DFT results

Crystal  Case  Functional  Remark  Activation energy from the adsorbed state [eV]  Energy of the transition state above the separated reactants [eV]
α-cristobalite SiO2(101) surface with a single-silanol density of 4.9 nm⁻²  reaction O-Mo(NMe2)3* + H2O → O-Mo(NMe2)2(OH)* + HNMe2 (co-reactant's ligand exchange; following O-H* + Mo(NMe2)4 → O-Mo(NMe2)3* + HNMe2; the grafted Mo is bonded to one O of the surface), A = 1.63 nm² per surface cell  RPBE//r2SCAN+rVV10  r2SCAN+rVV10 missed its lab check on barriers; a lower path may exist  0.55  0.34